Computed values

## defect complex of an oxygen vacancy and an added chlorine atom near the a-ZrO₂/a-Al₂O₃ heterointerface, 0.1 Å into the a-Al₂O₃ from interface 1
HSE06 results
remark: one site in one model; not checked against measurements
detachment energy of chlorine as a free atom, with the charge state staying at +1: 4.20 eV
detachment energy of chlorine as a free atom, with the charge state staying at 0: 3.13 eV
detachment energy of chlorine as a free atom, with the charge state staying at -1: 2.82 eV
E_b(Cl) at E_F = E_C of a-ZrO₂ (vs. free Cl atom, E_b > 0 means bound): 2.82 eV

## Si_2Ge≡Ge• dangling bond with added Cl, near the SiO₂/relaxed Si₀.₇₅Ge₀.₂₅(001) interface, z = 0.9 Å into Si₀.₇₅Ge₀.₂₅, with z = 0 at interface 1
r2SCAN results
remark: one site in one model; the site was built around H, so may be tight; a lower structure may be missing; not checked against measurements
detachment energy of chlorine as a free atom, with the charge state staying at 0: 3.44 eV
E_b vs. free Cl atom (E_F = E_V of Si₀.₇₅Ge₀.₂₅, positive when bound): 3.44 eV
binding energy relative to an isolated Cl atom with the Fermi level at midgap of Si₀.₇₅Ge₀.₂₅ (positive = bound): 3.36 eV
E_b vs. free Cl atom (E_F = E_c of Si₀.₇₅Ge₀.₂₅, > 0 if bound): 3.03 eV

## interfacial As dangling bond backed by three Ga, with Cl added, in HfO₂/GaAs(110), 1.1 Å deep in GaAs from interface 2, the bottom (110) face of GaAs in contact with HfO₂
HISS results
remark: one site in one model; the site was built around H, so may be tight; a lower structure may be missing; the passivant also bonds to other atoms; a nearby site is lower; a lower state of another sort isn't counted; not checked against measurements
detachment energy of chlorine as a free atom, with the charge state staying at 0: 2.30 eV

## As vacancy with added Cl near the interface of Al₂O₃ on cation-terminated In₀.₅Ga₀.₅As(001), distance into In₀.₅Ga₀.₅As from interface 1: 2.0 Å (upper cation-terminated (001) face of In₀.₅Ga₀.₅As, Al₂O₃ overlayer)
HSE06 results
remark: one site in one model; includes a wider rearrangement of the stack; not checked against measurements
detachment energy of chlorine as a free atom, with the charge state staying at +1: 2.68 eV
detachment energy of chlorine as a free atom, with the charge state staying at 0: 3.05 eV
E_b vs. free Cl atom (E_F = E_V of In₀.₅Ga₀.₅As, positive when bound): 3.56 eV
binding energy relative to an isolated Cl atom with the Fermi level at midgap of In₀.₅Ga₀.₅As (positive = bound): 3.30 eV
E_b vs. free Cl atom (E_F = E_c of In₀.₅Ga₀.₅As, > 0 if bound): 3.04 eV

## defect complex of an oxygen vacancy and an added chlorine atom near the a-SiO₂/a-InGaZnO₄ heterointerface, 5.6 Å into the a-SiO₂ from interface 1
HSE06 results
remark: one site in one model; a lower state of another sort isn't counted; not checked against measurements
dissociation energy for release of a free Cl atom, E_F = E_VBM of a-InGaZnO₄: 1.25 eV
chlorine binding energy (positive when bound, relative to the free atom) for a midgap Fermi level in amorphous InGaZnO₄: 2.56 eV
E_b(Cl) at E_F = E_C of a-InGaZnO₄ (vs. free Cl atom, E_b > 0 means bound): 3.87 eV